First-principles data

| crystal | space group | theory | V/N [A^3/atom] |
|---|---|---|---|
| Sr₂Pd₂ZnAl intermetallic | No. 72 | DFT (r2SCAN) | 24.0 |